Simulation summary

Formula; Space group; System; Method; Result
Y2AgC; R-3m; -; HSE06; mean atomic volume 21 A^3/atom
ScTiAuGa; P4mm; on the lattice of ScTiIrGa; LAK; "average DOS within approximately ±0.2 eV of the Fermi level 0.807 states/eV per atom; ⟨v_F⟩ 3.117 10⁵ m/s"